First-principles data

With DFT (r2SCAN), we obtain for indium substituting for carbon (InC) in 4H-SiC in P63mc, #186 (4H, C(h) site, charge state +2, 3 unpaired electrons) an indium–silicon distance for the 4 closest silicon neighbors of 2.35 Å and an In–Si bond-stretching stiffness for each of the 4 Si atoms closest to In of 12.5 eV/Å².
With hybrid DFT (HSE06), we obtain for In on Ge's site in zinc-blende GeSi in F-43m (ordered model, charge -1) an indium–silicon distance for the 4 closest silicon neighbors of 2.51 Å and an In–Si bond-stretching stiffness for each of the 4 Si atoms closest to In of 7.8 eV/Å².